r2SCAN+rVV10 gives CsKPb2Cl6 in R3 an in-plane electron effective mass m*_ab of 1.0 m0 and a conduction-band effective mass along c of 1.2 m0.
DFT (r2SCAN) predicts that CaFeRuSi2 in I-4m2 has a real relative permittivity (n² − k²) at 633 nm of 3.9 and an imaginary part of the dielectric function at 633 nm of 19.
DFT (r2SCAN) gives La2ZnRuO6 in R-3 a stiffness matrix element C11 of 274 GPa, a stiffness matrix element C12 of 151 GPa, a stiffness matrix element C13 of 118 GPa, a stiffness matrix element C33 of 244 GPa, a stiffness matrix element C44 of 53.0 GPa and a stiffness matrix element C14 of 3.9 GPa.
DFT (r2SCAN) predicts that Ca4Mg3In2 in P-3m1 has an optical reflectivity R at 450 nm of 60 %, an optical reflectivity R at 550 nm of 59 %, an optical reflectivity R at 633 nm of 60 % and an optical reflectivity R at 650 nm of 61 %.
hybrid DFT (HSE06) gives Tl2B12H12 in Fm-3 a calculated band gap of 5.32 eV.
DFT (r2SCAN) gives Ti10Nb4Ga in C2/m an average Bader charge of Ti of 0.59 e, an average Bader charge of Nb of -1.09 e and an average Bader charge of Ga of -1.53 e.
DFT (r2SCAN) predicts that TiNiSi-type TiPtGe (remark: metallic, and in good metals electrons carry most of the heat) has a B/G ratio of 2.33, a longitudinal sound velocity of 5.11 km s⁻¹, a transverse acoustic velocity of 2.67 km s⁻¹, an average sound velocity of 2.99 km s⁻¹, a Debye temperature of 357 K and a minimum phonon thermal conductivity of 0.93 W/(m K).
DFT (r2SCAN) predicts that ZrIrZn in Cmcm has a number of electrons in occupied 4d states per Zr atom of 3.1, a normalized first moment of the occupied Zr 4d projected density of states about E_F of -2.60 eV, a number of electrons in occupied 5d states per Ir atom of 8.1, a normalized first moment of the occupied Ir 5d projected density of states about E_F of -3.03 eV, a number of electrons in occupied 3d states per Zn atom of 9.9 and a normalized first moment of the occupied Zn 3d projected density of states about E_F of -7.53 eV.
DFT (r2SCAN) gives Li2Mg3GeSi in R3m an electron effective mass m* of 0.30 m0.
r2SCAN shifted to the HSE06 gap gives monoclinic zinc diarsenide a calculated energy difference ΔE (absorption onset minus band gap) of 0.11 eV, a direct absorption onset at α = 10 μm⁻¹ of 2.24 eV, an α_direct at λ = 589 nm of 7.7 per μm and an ideal solar cell efficiency for a 0.5 μm thick absorber with direct absorption only of 26.7 %.
DFT (r2SCAN) gives ScHf2AuN in P4/mmm a bare Drude plasma energy of 3.33 eV, a minimum unscreened plasma energy over polarizations of 2.57 eV, a first (lowest) plasmon energy of 10.02 eV, a percentage of solar radiation absorbed by an opaque slab of 51 %, a visible transmittance T_vis at a film thickness of 10 nm of 20 % and a spectral extent of optical hyperbolicity of 0.00 eV.
DFT (r2SCAN) predicts that Sc3ZrSn2 in Cmmm has an optical reflectivity R at 450 nm of 43 %, an optical reflectivity R at 550 nm of 47 %, an optical reflectivity R at 633 nm of 52 % and an optical reflectivity R at 650 nm of 52 %.